Calculated properties

Calculations on NiBa3O4 in R-3c with DFT-PBE yield a highest magnetic moment on any atom of 1.22 μB, a spontaneous magnetization of 0.16 T and a ferromagnetic stabilization energy relative to the lowest competing magnetic order of 1 meV per magnetic atom.